DFT results

At the transition-state theory on r²SCAN+rVV10 (no better than guessing on published processes) level, the initial uptake of Mo(CO)6 with no inhibitor on bare C54-TiSi2(001) versus amorphous SiO2 with 4.1 OH per nm² (precursor at 10 Pa) (remark: this method missed its lab check on sticking probabilities; first steps on ideal surfaces, not a film's selectivity; one patch of a glass that a learned potential made; the slab has a lower form; this approach missed its lab check on selectivity; uptake on TiSi2(001) may be too high) shows an orders of magnitude in uptake-rate ratio, TiSi2(001) over SiO2, at 150 °C of 9.9, an orders of magnitude in uptake-rate ratio, TiSi2(001) over SiO2, at 250 °C of 8.8 and an orders of magnitude in uptake-rate ratio, TiSi2(001) over SiO2, at 350 °C of 8.1.